- tetragonal Al2Ga2Yb (I4/mmm): r2SCAN meta-GGA mean atomic volume 19.0 Å3/atom
- tetragonal CaRbSb(1 0 0) (P4/nmm), d_slab = 8.0 Å: DFT-LDA (remark: doubtful: it includes the strain energy of another functional's geometry) E_surf 0.56 J m⁻²
- Al2OTi6, (0001) surface slab, roughly 9 angstroms thick, using the ordered phase's crystallographic axes, outermost titanium atoms replaced by hafnium: TASK calculated E_gap 0.00 eV
- monoclinic Co4Ga3Hf2(0 0 1) (C2/m), d_slab = 7.8 Å: r2SCAN meta-GGA (remark: doubtful: the cells may be in different spin or electronic states, so their differences needn't come from the stated change) net magnetic moment μ 0.11 μ_B/atom
- trigonal CMo2 (P-31m), Co_{Mo} defect, site fraction 1/18: DFT-LDA (remark: doubtful: it includes the strain energy of another functional's geometry) substitutional energy 0.91 eV
- tetragonal Ag2GeSe4Zn (I-4), As_{Se} defect, site fraction 1/16: HSE06 hybrid DFT unit-cell parameter a 6.018 Å, unit-cell parameter c 11.09 Å, mean dopant-site bond length (CN = 4) 2.508 Å, relative change in volume per atom -0.164 %
- tetragonal N4Sc4Zr (I4/m), In_{Sc} defect, site fraction 1/16: r2SCAN meta-GGA substitutional energy 4.46 eV
- Sr2Cu (I4/mcm), (101) surface, 12.9 Å film: PBEsol+D3(BJ) work function 2.56 eV
- trigonal In7Mg2 (P-31m): HSEsol calculated E_gap 0.00 eV
- kotulskite (PdTe) (P63/mmc), Ir_{Pd} defect, site fraction 1/16: r²SCAN+SOC substitutional energy 0.74 eV
- CoNi2Ta, (100) surface slab, thickness of about 7 Å, with substitution of the outermost Co by Fe: DFT (PBEsol) calculated E_gap 0.00 eV
- trigonal As2GaIn2Sb(10-10) (P-3m1), d_slab = 3.4 Å: vdW-DF2 (remark: doubtful: it includes the strain energy of another functional's geometry) E_surf 0.35 J m⁻²
- tetragonal HgMgTe4Zn2 (I-42m): r2SCAN meta-GGA harmonic mean of the directional hole effective masses 0.254 m₀
- monoclinic Mg4NiO5(1 0 0) (C2/m), d_slab = 17.1 Å: vdW-DF-cx net magnetic moment μ 0.20 μ_B/atom
- monoclinic MgN4Nb2Sc (P2/m), C_{N} defect (next to 2 Mg, 3 Nb and 1 Sc), site fraction 1/16: MS-PBEl (remark: doubtful: it includes the strain energy of another functional's geometry) substitutional energy 1.32 eV
- orthorhombic Al2AsSb (Pmm2), Al_{As}^× defect (site 2 of 2), 48 atoms/cell: DFT (PBEsol) calculated widest gap in the density of states around E_F 0.522 eV, calculated HOMO-LUMO gap 0.000 eV